PbHg2TeO6 [R-3] / DFT (r2SCAN) / DOS effective mass md* of the conduction band 0.50 mₑ / Nc at 300 K 8.7e+18 cm⁻³ / energy separation between the two lowest conduction bands 1.59 eV / hole effective mass 1.5 mₑ / mh* (DOS) 3.5 mₑ / effective density of states at the valence band edge at 300 K 1.6e+20 cm⁻³
BaLaCdTaO6 [Cm] / DFT (r2SCAN) / DOS effective mass md* of the conduction band 3.9 mₑ / Nc at 300 K 2e+20 cm⁻³ / energy separation between the two lowest conduction bands 0.12 eV / hole effective mass 1.3 mₑ / mh* (DOS) 2.5 mₑ / effective density of states at the valence band edge at 300 K 9.8e+19 cm⁻³
zinc oxide [P42/mnm] / DFT (r2SCAN) / DOS effective mass md* of the conduction band 0.21 mₑ / Nc at 300 K 2.4e+18 cm⁻³ / energy separation between the two lowest conduction bands 4.50 eV / hole effective mass 1.0 mₑ / mh* (DOS) 1.4 mₑ / effective density of states at the valence band edge at 300 K 4e+19 cm⁻³ [lab value: ZnO (wurtzite, P63mc): hole mass = 0.59 m_e (single value)]
Na2ScPuSe4 [P2/m] / r²SCAN+rVV10 / DOS effective mass md* of the conduction band 10 mₑ / Nc at 300 K 8.3e+20 cm⁻³ / E(next same-spin CB) − E(lowest CB) 0.10 eV / separation between the spin-up and spin-down conduction band minima 0.39 eV / hole effective mass 0.57 mₑ / mh* (DOS) 0.69 mₑ